[hybrid DFT (HSE06)] rhombohedral CN₃Ti₂V₂ (R3̄m), (112̄0) surface plane, film 4.4 angstroms in thickness: computed band-gap energy = 0.00 eV
[DFT (PBEsol)] tetragonal CaCo₂NSi₂ (I4/mmm), (100) surface plane, film 5.5 angstroms in thickness: computed band-gap energy = 0.00 eV
[HISS] K5H4F (Immm), (100) surface, 7.8 Å film: computed band-gap energy = 3.76 eV
[DFT (PBEsol)] In3AlO6 (P-6m2), (11-20) surface, 6.8 Å film: computed band-gap energy = 1.14 eV
[HSEsol+SOC] cubic AsPdRu (F4̄3m), (110) surface plane, film 8.1 angstroms in thickness: computed band-gap energy = 0.00 eV
[hybrid DFT (HSE06)] BeS₂Zn, (112̄0)-oriented slab, thickness ≈ 7 Å, indexed as {110} in the underlying cubic cell: computed band-gap energy = 4.18 eV
[hybrid DFT (HSE06)] CSb₂Ti₄, (001)-oriented slab, film thickness ~14 Å, plane indexed on the ordered lattice: computed band-gap energy = 0.00 eV
[DFT (r2SCAN)] Ta3WRu2, (101) film, about 9 Å thick ({310} on the underlying cubic axes), with Co for the outermost Ru: computed band-gap energy = 0.00 eV
[hybrid DFT (HSE06)] KNaGe2As2 (P3m1): computed band-gap energy = 0.97 eV
[HSE12s] orthorhombic O₄VW (Pmn2₁): computed band-gap energy = 0.00 eV
[DFT (r2SCAN)] tetragonal Al₃Co₂Ti (P4/mmm), (110) surface plane, film 9.9 angstroms in thickness: computed band-gap energy = 0.00 eV
[hybrid DFT (HSE06)] tetragonal As₂Ba₂Mn₃O₂ (I4/mmm), (100) surface plane, film 7.8 angstroms in thickness (remark: not the ground state): computed band-gap energy = 0.00 eV